DFT results

formula; symmetry; functional; calculated band gap Eg [eV]
Ba4Bi2Se; I4/mmm; mBEEF; 0.7